Simulation summary

r2SCAN+rVV10 gives AuRbBr<sub>3</sub> in C2/m an RMS atomic displacement (Br, a axis, 298 K) of 0.181 Å, a root-mean-square displacement of bromine atoms along b at 298 K of 0.185 Å and a r.m.s. amplitude of thermal vibration of Br along the c-axis at T = 298 K of 0.201 Å.

r2SCAN+rVV10 gives CdRbCl<sub>3</sub> in Pnma an RMS atomic displacement (Rb, a axis, 298 K) of 0.159 Å, a root-mean-square displacement of rubidium atoms along b at 298 K of 0.141 Å, a r.m.s. amplitude of thermal vibration of Rb along the c-axis at T = 298 K of 0.148 Å, an RMS atomic displacement (Cd, a axis, 298 K) of 0.148 Å, a root-mean-square displacement of cadmium atoms along b at 298 K of 0.121 Å and a r.m.s. amplitude of thermal vibration of Cd along the c-axis at T = 298 K of 0.137 Å.

r²SCAN predicts that Rh2O3 in R-3c has a r.m.s. amplitude of thermal vibration of Rh along the c-axis at T = 298 K of 0.049 Å, a r.m.s. amplitude of thermal vibration of Rh transverse to the c-axis at T = 298 K of 0.047 Å, a r.m.s. amplitude of thermal vibration of O along the c-axis at T = 298 K of 0.063 Å and a r.m.s. amplitude of thermal vibration of O transverse to the c-axis at T = 298 K of 0.060 Å.

r²SCAN gives MgSeO<sub>3</sub> in Pnma an RMS atomic displacement (O, a axis, 298 K) of 0.085 Å, a root-mean-square displacement of oxygen atoms along b at 298 K of 0.079 Å and a r.m.s. amplitude of thermal vibration of O along the c-axis at T = 298 K of 0.078 Å.